DFT results

With r2SCAN+rVV10 with HSE06 band edges, we obtain for the orthorhombic FeP2 (101)/orthorhombic Cs2Se3 (010) interface an Ev(film) - Ev(substrate) of 0.65 eV and an Ec(film) - Ec(substrate) of 0.63 eV.

With r2SCAN+rVV10, we obtain for the tetragonal CuInS2 (110)/tetragonal ZnGeP2 (110) interface (remark: not checked against measurements) an Ev(film) - Ev(substrate) of 0.13 eV and an Ec(film) - Ec(substrate) of -0.91 eV.

Calculations on the orthorhombic Si2N2O (110)/cubic ScN (100) interface with r2SCAN+rVV10 with HSE06 band edges yield an Ev(film) - Ev(substrate) of -1.22 eV and an Ec(film) - Ec(substrate) of 4.51 eV.

Calculations on the orthorhombic Bi2TeO6 (010)/orthorhombic K2Se3 (010) interface with r2SCAN+rVV10 with HSE06 band edges yield an Ev(film) - Ev(substrate) of -1.50 eV and an Ec(film) - Ec(substrate) of -0.02 eV.

With r2SCAN+rVV10 with HSE06 band edges, we obtain for C2/m Lu2Si2O7(110) on P63/mmc WS2(0001) an Ev(film) - Ev(substrate) of -2.70 eV and an Ec(film) - Ec(substrate) of 2.52 eV.

With r2SCAN+rVV10 with HSE06 band edges, we obtain for I4/mmm Ba4Sb2O(001) on P-4m2 Si3Ge(110) [diamond structure (100)] an Ev(film) - Ev(substrate) of -0.55 eV and an Ec(film) - Ec(substrate) of -0.42 eV.

Calculations on the orthorhombic Sr3P4 (010)/M'-type GdTaO4 (010) interface with r2SCAN+rVV10 with HSE06 band edges (remark: 4f levels left out) yield an Ev(film) - Ev(substrate) of 4.43 eV and an Ec(film) - Ec(substrate) of 0.33 eV.

Calculations on the foordite SnNb2O6 (100)/hexagonal InGaO3 (0001) interface with r2SCAN+rVV10 with HSE06 band edges yield an Ev(film) - Ev(substrate) of 2.06 eV and an Ec(film) - Ec(substrate) of 1.24 eV.

With r2SCAN+rVV10 with HSE06 band edges, we obtain for Pna21 BeSiN2(010) on Pnma BaSi2O5(100) an Ev(film) - Ev(substrate) of 2.46 eV and an Ec(film) - Ec(substrate) of 2.28 eV.

Calculations on the monoclinic ScAl3N4 (010) [wurtzite (11-20)]/α-CaF2 (111) interface with r2SCAN+rVV10 with HSE06 band edges yield an Ev(film) - Ev(substrate) of 4.30 eV and an Ec(film) - Ec(substrate) of -0.15 eV.

With r2SCAN+rVV10 with HSE06 band edges, we obtain for the NaCl-type KI (110)/tetragonal CuInSe2 (110) interface an Ev(film) - Ev(substrate) of -1.69 eV and an Ec(film) - Ec(substrate) of 2.28 eV.

With r2SCAN+rVV10 with HSE06 band edges, we obtain for P63/mmc WSe2(0001) on P-3m1 SnSe2(0001) (remark: this method missed its lab check) an Ev(film) - Ev(substrate) of 0.95 eV and an Ec(film) - Ec(substrate) of 1.10 eV.